Simulation summary

YNi₂In (P6₃/mmc)
functional: BEEF-vdW
mean atomic volume: 18.2 Å³ per atom

BaMgBiTaO₆ (F-43m)
functional: DFT-LDA
mean atomic volume: 12.5 Å³ per atom